Simulation summary

Within DFT-r2SCAN, orthorhombic K2OsO2BrCl3 [No. 42] (remark: doubtful: the cell and its end members may not have kept one structure) is found to have a K2OsO2Cl4–K2OsO2Br4 mixing energy (I4/mmm endmembers as reference) of 2.630 meV atom⁻¹.